Crystal; Symmetry; System; Theory; Remark; ΔHf [eV per atom]; measured
orthorhombic Sr3MgPd3; #63; -; PET-MAD-S 1.6 (machine-learned potential); -; -0.62; -
tetragonal In2AsSb; #129; -; HSE06; doubtful: it includes the strain energy of another functional's geometry; -0.01; -
orthorhombic Co5Al3; #65; -; r²SCAN; doubtful: it includes the strain energy of another functional's geometry; -0.40; -
tetragonal Pd4Fe3Pt5Co4Ni4; #107; -; optPBE-vdW; doubtful: it includes the strain energy of another functional's geometry; -0.04; -
trigonal Zn3SiGe2C3S3; #157; -; PBEsol; -; -0.06; -
monoclinic Hf2SnSe6; #12; -; r²SCAN; doubtful: it includes the strain energy of another functional's geometry; -1.14; -
monoclinic SrCuBiS3; #11; -; PBEsol; -; -0.96; -
CaLa5Au6; Immm; -; MACE-MPA-0 (machine-learned potential); -; -0.80; -
ZrTi2C3; I4/mmm; -; PBEsol; -; -0.85; -
tetragonal CaRu4Sn6; #121; -; rMS-RPBEl; doubtful: it includes the strain energy of another functional's geometry; -0.28; -
monoclinic K2SbBr5; #5; -; r²SCAN; -; -1.43; -
monoclinic SrSbO3; #12; -; r²SCAN; -; -2.26; -
monoclinic Nb3WNi4Ge4; #6; -; SevenNet-0 (machine-learned potential); -; -0.42; -
rhombohedral Cs2InBiI6; #148; -; PBEsol+D3; doubtful: it includes the strain energy of another functional's geometry; -1.23; -
orthorhombic HfSi2C3; #44; -; r²SCAN; -; -0.21; -
Pb3GeSi14C2; Pm; -; r²SCAN; -; 0.36; -
hexagonal TiSe (titanium(II) selenide); #187; -; r²SCAN; -; -1.29; TiSe (phase not stated): formation enthalpy = -222 kJ/mol (298.15 K, provisional value, uncertainty 42 kJ/mol, phase homogeneity range uncertain, calorimetry)
trigonal Ba3SrTa2O9; #164; -; PBEsol; -; -3.10; -
orthorhombic CdZnO2; #33; -; MACE-MPA-0 (machine-learned potential); -; -1.36; -
orthorhombic CrRuPt4; #38; -; PET-OMat-S (machine-learned potential); -; -0.08; -
Mo7WCr; Fmm2; -; PBEsol; -; 0.03; -
Ca3IrIn3Ge2; P-62m; -; r2SCAN+SOC; doubtful: it includes the strain energy of another functional's geometry; -0.63; -
orthorhombic Zn7S3Te2Se2; #44; -; MACE-MPA-0 (machine-learned potential); -; -0.66; -
trigonal HgZn3S3Se; #156; -; PET-OMat-S (machine-learned potential); -; -0.60; -
monoclinic CaMnCl6; #5; sheet, 1 layer; rVV10; -; -1.58; -
Sc6Zn2CS; C2/m; -; r²SCAN; -; -0.77; -
V6FeIr; Pm-3; -; PET-OMat-S (machine-learned potential); -; -0.33; -
tetragonal Fe15GaGe4; #123; -; PBEsol; -; -0.13; -
Na2ZnSiSe4; I-4; -; PBEsol; -; -0.78; -
monoclinic Ta7VCr2Rh2; #8; -; PET-OMat-S (machine-learned potential); -; -0.16; -
orthorhombic ZnP2 (zinc diphosphide); #33; -; r2SCAN+D3(BJ); -; -0.31; ZnP2 (phase not stated): formation enthalpy = -24.3 kcal/mol, or -0.351 eV/atom (298 K)
monoclinic MgZn3S2TeSe; #6; -; HSE06; doubtful: it includes the strain energy of another functional's geometry; -0.92; -